We ran DFT (r2SCAN) on interstitial Au at the perfect 60° dislocation in Si (Fd-3m) (Burgers vector 1/2⟨110⟩, line along ⟨110⟩, glide plane (111), core structure: glide set, with a 5/7 ring and its core atoms paired along the line, one defect per 15.4 Å of line) and found that its d_NN(Au) at the dislocation core, q = +1 is 2.37 Å, its q_Löwdin(Au) at the dislocation core, defect charge q = +1 is 0.58 e, its lowest-energy site to core center distance (q = +1) is 1.9 Å and its ΔV/V (Voronoi) of its most favorable site in the clean core (q = +1) is 3.6 %. We ran DFT (r2SCAN) on Au on the Ga sublattice at the As-terminated core of the Frank partial dislocation of vacancy character in As1 Ga1 (F4̄3m) (Burgers vector 1/3⟨111⟩, line along ⟨110⟩, fault plane (111), lowest core structure found, one defect per 16.0 Å of line) and found that its nearest-neighbor distance of Au in bulk, q = -1 is 2.49 Å, its Löwdin partial charge of Au in the bulk for the -1 charge state is 0.67 e and its local magnetic moment of Au in the bulk host, charge state -1 (Hirshfeld partitioning) is 0.20 Bohr magnetons.